{"compound": "tetragonal Au2HgSnTe4", "space_group": "I-42m, #121", "method": "MACE-MPA-0 (machine-learned potential)", "compression modulus [GPa]": 39}
{"compound": "monoclinic Cl6CsIn2Rb", "space_group": "Cm, #8", "method": "DFT-r2SCAN", "compression modulus [GPa]": 8}
{"compound": "cubic Ag3Mg4PtSb4", "space_group": "P-43m, #215", "method": "PET-OMAD-S (machine-learned potential)", "compression modulus [GPa]": 68}
{"compound": "LiTiRhGe", "space_group": "F-43m", "method": "PET-MAD-S 1.6 (machine-learned potential)", "compression modulus [GPa]": 136}
{"compound": "tetragonal Si5Sn", "space_group": "I-4m2, #119", "method": "GFN1-xTB (tight binding)", "compression modulus [GPa]": 81}
{"compound": "tetragonal Cu3Pt", "space_group": "I4/mmm, #139", "method": "PET-OMAD-S (machine-learned potential)", "compression modulus [GPa]": 192}
{"compound": "orthorhombic Br2CaClK", "space_group": "Cmcm, #63", "method": "DFT-HSE06", "compression modulus [GPa]": 20}
{"compound": "hexagonal C2CuGeHf4", "space_group": "P-6m2, #187", "method": "PET-OMAD-S (machine-learned potential)", "compression modulus [GPa]": 146}
{"compound": "tetragonal aluminium monoxycarbide", "space_group": "I-42d, #122", "method": "SevenNet-0 (machine-learned potential)", "compression modulus [GPa]": 136}
{"compound": "rhombohedral Cd2Se3Te2Zn3", "space_group": "R3m, #160", "method": "DFT-PBEsol", "compression modulus [GPa]": 52}
{"compound": "BeCuAlSe3", "space_group": "Cm", "method": "PET-OMAD-S (machine-learned potential)", "compression modulus [GPa]": 71}
{"compound": "rhombohedral MnTi2V3", "space_group": "R-3m, #166", "method": "DFT-PBEsol", "compression modulus [GPa]": 181}
{"compound": "tetragonal Be2S4SeZn3", "space_group": "I-4m2, #119", "method": "MACE-MPA-0+D3(BJ) (machine-learned potential)", "compression modulus [GPa]": 82}
{"compound": "orthorhombic SSe2TeZn4", "space_group": "Pmm2, #25", "method": "PET-OMAD-S (machine-learned potential)", "compression modulus [GPa]": 61}
{"compound": "tetragonal Ir2RhZn", "space_group": "I-4m2, #119", "method": "SevenNet-0 (machine-learned potential)", "compression modulus [GPa]": 246}
{"compound": "rhombohedral AsGa5P2Sb2", "space_group": "R3m, #160", "method": "MACE-MPA-0 (machine-learned potential)", "compression modulus [GPa]": 60}